Calculations on AlH₃_ads on rhodium (111) with r²SCAN+rVV10//rev-vdW-DF2 (remark: the same calculation in rev-vdW-DF2 missed its lab check on binding energies; the slab's lower magnetic state isn't used) yield a harmonic free energy of adsorption at 10 Pa (200 °C) of -3.06 eV, a harmonic free energy of adsorption at 10 Pa (300 °C) of -2.83 eV and a harmonic free energy of adsorption at 10 Pa (400 °C) of -2.60 eV.
With r²SCAN+rVV10//rev-vdW-DF2, we obtain for the Si-terminated C49-TiSi₂(021) slab (cell edges a < c < b) with adsorbed SiI₃OCH(CH₃)₂ (remark: the same calculation in rev-vdW-DF2 missed its lab check on binding energies) a harmonic free energy of adsorption at 10 Pa (200 °C) of 0.72 eV, a harmonic free energy of adsorption at 10 Pa (300 °C) of 1.00 eV and a harmonic free energy of adsorption at 10 Pa (400 °C) of 1.28 eV.
With r²SCAN+rVV10//rev-vdW-DF2, we obtain for Al(N(CH3)2)2(acac) adsorbed on Al-terminated θ-CuAl2(001) (acac: acetylacetonate) (remark: the same calculation in rev-vdW-DF2 missed its lab check on binding energies) a harmonic free energy of adsorption at 10 Pa (200 °C) of -1.34 eV, a harmonic free energy of adsorption at 10 Pa (300 °C) of -1.00 eV and a harmonic free energy of adsorption at 10 Pa (400 °C) of -0.65 eV.
Calculations on cyclo-[C(CHCH₃)CHCHCHCH] on Si-terminated CoSi₂(111) with r²SCAN+rVV10//rev-vdW-DF2 (remark: the same calculation in rev-vdW-DF2 missed its lab check on binding energies) yield a harmonic free energy of adsorption at 10 Pa (200 °C) of -0.61 eV, a harmonic free energy of adsorption at 10 Pa (300 °C) of -0.31 eV and a harmonic free energy of adsorption at 10 Pa (400 °C) of -0.02 eV.
With RPBE//rev-vdW-DF2, we obtain for BH₃_ads on ruthenium (0001) (remark: the same calculation in rev-vdW-DF2 missed its lab check on binding energies) a harmonic free energy of adsorption at 10 Pa (200 °C) of -1.18 eV, a harmonic free energy of adsorption at 10 Pa (300 °C) of -0.93 eV and a harmonic free energy of adsorption at 10 Pa (400 °C) of -0.68 eV.
With RPBE//rev-vdW-DF2, we obtain for SiCl₂_ads on copper (111) (remark: the same calculation in rev-vdW-DF2 missed its lab check on binding energies) a harmonic free energy of adsorption at 10 Pa (200 °C) of 0.05 eV, a harmonic free energy of adsorption at 10 Pa (300 °C) of 0.30 eV and a harmonic free energy of adsorption at 10 Pa (400 °C) of 0.54 eV.
With optB88-vdW//rev-vdW-DF2, we obtain for Br adatom on Mo(321) (remark: the same calculation in rev-vdW-DF2 missed its lab check on binding energies) a harmonic free energy of adsorption at 10 Pa (200 °C) of -3.24 eV, a harmonic free energy of adsorption at 10 Pa (300 °C) of -3.04 eV and a harmonic free energy of adsorption at 10 Pa (400 °C) of -2.83 eV.
Calculations on F adatom on Ir(111) with r²SCAN+rVV10//rev-vdW-DF2 (remark: the same calculation in rev-vdW-DF2 missed its lab check on binding energies) yield a harmonic free energy of adsorption at 10 Pa (200 °C) of -2.52 eV, a harmonic free energy of adsorption at 10 Pa (300 °C) of -2.32 eV and a harmonic free energy of adsorption at 10 Pa (400 °C) of -2.12 eV.
Calculations on the HCHO adsorbate on the Al/Co-terminated CoAl(110) facet with rev-vdW-DF2 (remark: this method missed its lab check on binding energies) yield a harmonic free energy of adsorption at 10 Pa (200 °C) of -0.44 eV, a harmonic free energy of adsorption at 10 Pa (300 °C) of -0.18 eV and a harmonic free energy of adsorption at 10 Pa (400 °C) of 0.09 eV.
With optB88-vdW//rev-vdW-DF2, we obtain for (CH₃)₃CNH₂ adsorbed on the (110) facet of Al₃Ta with Al as the terminating layer (remark: the same calculation in rev-vdW-DF2 missed its lab check on binding energies) a harmonic free energy of adsorption at 10 Pa (200 °C) of 0.10 eV, a harmonic free energy of adsorption at 10 Pa (300 °C) of 0.37 eV and a harmonic free energy of adsorption at 10 Pa (400 °C) of 0.62 eV.
Calculations on WCl₃_ads on tungsten (110) with r²SCAN+rVV10//rev-vdW-DF2 (remark: the same calculation in rev-vdW-DF2 missed its lab check on binding energies; some starts fell apart, so it may be short-lived) yield a harmonic free energy of adsorption at 10 Pa (200 °C) of -4.34 eV, a harmonic free energy of adsorption at 10 Pa (300 °C) of -4.05 eV and a harmonic free energy of adsorption at 10 Pa (400 °C) of -3.76 eV.
Calculations on CH₃CH₂CH₃ adsorbed on Ru/Si-terminated CsCl-type RuSi(110) with rev-vdW-DF2 (remark: this method missed its lab check on binding energies) yield a harmonic free energy of adsorption at 10 Pa (200 °C) of 0.71 eV, a harmonic free energy of adsorption at 10 Pa (300 °C) of 0.93 eV and a harmonic free energy of adsorption at 10 Pa (400 °C) of 1.14 eV.
With RPBE//rev-vdW-DF2, we obtain for CH₃CCH on the Mo/Si-terminated (110) surface of tetragonal MoSi₂ (remark: the same calculation in rev-vdW-DF2 missed its lab check on binding energies) a harmonic free energy of adsorption at 10 Pa (200 °C) of -0.68 eV, a harmonic free energy of adsorption at 10 Pa (300 °C) of -0.40 eV and a harmonic free energy of adsorption at 10 Pa (400 °C) of -0.12 eV.
Calculations on CO adsorbed on Al/Sc-terminated Al3Sc(111) with RPBE//rev-vdW-DF2 (remark: the same calculation in rev-vdW-DF2 missed its lab check on binding energies; some starts fell apart, so it may be short-lived) yield a harmonic free energy of adsorption at 10 Pa (200 °C) of 0.31 eV, a harmonic free energy of adsorption at 10 Pa (300 °C) of 0.53 eV and a harmonic free energy of adsorption at 10 Pa (400 °C) of 0.75 eV.
Calculations on cyclo[CH2CH2CH2CH2CH2] adsorbed on Mo/N-terminated β-Mo2N(001) with r²SCAN+rVV10//rev-vdW-DF2 (remark: the same calculation in rev-vdW-DF2 missed its lab check on binding energies) yield a harmonic free energy of adsorption at 10 Pa (200 °C) of 0.40 eV, a harmonic free energy of adsorption at 10 Pa (300 °C) of 0.64 eV and a harmonic free energy of adsorption at 10 Pa (400 °C) of 0.88 eV.
Calculations on CH₂CCH₂* on the N-terminated ε-TaN(101̄1) surface with rev-vdW-DF2 (remark: this method missed its lab check on binding energies) yield a harmonic free energy of adsorption at 10 Pa (200 °C) of -2.09 eV, a harmonic free energy of adsorption at 10 Pa (300 °C) of -1.80 eV and a harmonic free energy of adsorption at 10 Pa (400 °C) of -1.52 eV.
With r²SCAN+rVV10//rev-vdW-DF2, we obtain for Al(N(CH₃)₂)2I/γ-TiAl(110) (Al-terminated) (remark: the same calculation in rev-vdW-DF2 missed its lab check on binding energies; the slab's lower magnetic state isn't used) a harmonic free energy of adsorption at 10 Pa (200 °C) of -1.48 eV, a harmonic free energy of adsorption at 10 Pa (300 °C) of -1.15 eV and a harmonic free energy of adsorption at 10 Pa (400 °C) of -0.82 eV.
With rev-vdW-DF2, we obtain for Si3H8 adsorbed on Si-terminated Mo3Si(110) (remark: this method missed its lab check on binding energies) a harmonic free energy of adsorption at 10 Pa (200 °C) of -0.71 eV, a harmonic free energy of adsorption at 10 Pa (300 °C) of -0.41 eV and a harmonic free energy of adsorption at 10 Pa (400 °C) of -0.10 eV.
With r²SCAN+rVV10//rev-vdW-DF2, we obtain for the CH₃CH₂CH₂CH₃ adsorbate on the Co/Si-terminated CoSi(100) facet (remark: the same calculation in rev-vdW-DF2 missed its lab check on binding energies; the slab's lower magnetic state isn't used) a harmonic free energy of adsorption at 10 Pa (200 °C) of 0.50 eV, a harmonic free energy of adsorption at 10 Pa (300 °C) of 0.73 eV and a harmonic free energy of adsorption at 10 Pa (400 °C) of 0.96 eV.
Calculations on Ni(CH2CHCH2)Cp adsorbed on Si-terminated NiSi2(111) with r²SCAN+rVV10//rev-vdW-DF2 (remark: the same calculation in rev-vdW-DF2 missed its lab check on binding energies) yield a harmonic free energy of adsorption at 10 Pa (200 °C) of -0.52 eV, a harmonic free energy of adsorption at 10 Pa (300 °C) of -0.24 eV and a harmonic free energy of adsorption at 10 Pa (400 °C) of 0.05 eV.
With optB88-vdW//rev-vdW-DF2, we obtain for SiCl₃F adsorbate on IrSi(011) with Si termination, indexed with axes b < a < c (remark: the same calculation in rev-vdW-DF2 missed its lab check on binding energies) a harmonic free energy of adsorption at 10 Pa (200 °C) of 0.68 eV, a harmonic free energy of adsorption at 10 Pa (300 °C) of 0.92 eV and a harmonic free energy of adsorption at 10 Pa (400 °C) of 1.15 eV.
With optB88-vdW//rev-vdW-DF2, we obtain for Al(N(CH3)2)F2 adsorbed on Al-terminated Al3Ti(110) (remark: the same calculation in rev-vdW-DF2 missed its lab check on binding energies) a harmonic free energy of adsorption at 10 Pa (200 °C) of -1.10 eV, a harmonic free energy of adsorption at 10 Pa (300 °C) of -0.82 eV and a harmonic free energy of adsorption at 10 Pa (400 °C) of -0.54 eV.
Calculations on CH₃NH₂ adsorbed on the (101̄2) facet of NbSi₂ with Si as the terminating layer with rev-vdW-DF2 (remark: this method missed its lab check on binding energies; the surface itself rearranges) yield a harmonic free energy of adsorption at 10 Pa (200 °C) of 0.25 eV, a harmonic free energy of adsorption at 10 Pa (300 °C) of 0.50 eV and a harmonic free energy of adsorption at 10 Pa (400 °C) of 0.75 eV.
Calculations on Pt(PF3)4 adsorbed on Si-terminated PtSi(011) (axes b < a < c) with rev-vdW-DF2 (remark: this method missed its lab check on binding energies) yield a harmonic free energy of adsorption at 10 Pa (200 °C) of 0.83 eV, a harmonic free energy of adsorption at 10 Pa (300 °C) of 1.10 eV and a harmonic free energy of adsorption at 10 Pa (400 °C) of 1.36 eV.